Computed values

| formula | case | functional | remark | energy of the switched state referenced to the as-built state, dopants staying on the same sites [meV per formula unit] | spontaneous polarization P$_{s}$ (half the switched charge along c) [μC/cm²] |
|---|---|---|---|---|---|
| polar orthorhombic (Pca21) Hf0.5Zr0.5O2 with Gd on 12.5% of the cation sites and Ta on 12.5% of the cation sites | stress-free, one quasi-random Hf12Zr12Gd4Ta4O64 cell, uniform polarization reversal with the polar and spacer layers swapping roles | LDA | not checked against measurements | -9.3 | 55.4 |
| Hf$_{0.5}$Zr$_{0.5}$O$_{2}$:Ge (Pca2₁, Ge on 6.25% of cation sites) | stress-free, one quasi-random Hf15Zr15Ge2O64 cell, uniform polarization reversal with the polar and spacer layers swapping roles | PBEsol | not checked against measurements | -0.1 | 45.6 |
| polar orthorhombic (Pca21) HfO2 with Ce on 6.25% of the cation sites | (001) film at 0% biaxial strain, one quasi-random Hf30Ce2O64 cell, uniform polarization reversal through the tetragonal structure | r2SCAN | not checked against measurements | 3.2 | 49.5 |
| Pca2₁ HfO$_{2}$ with 3.12% Gd on cation sites and 1.56% F on anion sites | stress-free, one quasi-random Hf31GdO63F cell, uniform polarization reversal with the polar and spacer layers swapping roles | LDA | not checked against measurements | 16.5 | 55.3 |
| polar orthorhombic (Pca21) ZrO$_{2}$ with Sc on 6.25% of the cation sites and compensating vacancies on 1.56% of the O sites | (111) film at +3% biaxial strain, one quasi-random Zr30Sc2O63 cell, uniform polarization reversal through the tetragonal structure | LDA | not checked against measurements; the polar phase is strongly distorted; the tetragonal structure is distorted | 10.0 | 41.6 |
| polar orthorhombic (Pca21) HfO$_{2}$ with Ni on 9.38% of the cation sites and compensating vacancies on 4.69% of the O sites | stress-free, one quasi-random Hf29Ni3O61 cell, uniform polarization reversal through the tetragonal structure | r2SCAN+rVV10 | not checked against measurements; an electronic state is unsure | 29.7 | 43.7 |
| polar orthorhombic (Pca21) HfO2 with C on 3.12% of the cation sites | stress-free, one quasi-random Hf31CO64 cell, uniform polarization reversal with oxygen crossing the cation planes, through Pbcm | LDA | not checked against measurements | 0.0 | 69.9 |
| polar orthorhombic (Pca21) HfO$_{2}$ with Mn on 3.12% of the cation sites and compensating vacancies on 1.56% of the O sites | stress-free, one quasi-random Hf31MnO63 cell, uniform polarization reversal with the polar and spacer layers swapping roles | LDA | not checked against measurements | 18.2 | 54.1 |
| polar orthorhombic (Pca21) ZrO2 with Y on 12.5% of the cation sites and Mo on 6.25% of the cation sites | stress-free, one quasi-random Zr26Y4Mo2O64 cell, uniform polarization reversal through the tetragonal structure | PBEsol | not checked against measurements | 0.9 | 46.3 |
| polar orthorhombic (Pca21) HfO2 with Sn on 3.12% of the cation sites and uncompensated vacancies on 1.56% of the O sites | stress-free, one quasi-random Hf31SnO63 cell, uniform polarization reversal with the polar and spacer layers swapping roles | r2SCAN | not checked against measurements | 19.3 | 49.3 |
| polar orthorhombic (Pca21) HfO2 with Lu on 12.5% of the cation sites and Ta on 12.5% of the cation sites | stress-free, one quasi-random Hf24Lu4Ta4O64 cell, uniform polarization reversal with the polar and spacer layers swapping roles | LDA | not checked against measurements | -4.0 | 56.7 |
| Hf$_{0.5}$Zr$_{0.5}$O$_{2}$:Ge (Pca2₁, Ge on 6.25% of cation sites) | (111) film at +2% biaxial strain, one quasi-random Hf15Zr15Ge2O64 cell, uniform polarization reversal with the polar and spacer layers swapping roles | r2SCAN | not checked against measurements | 0.6 | 32.6 |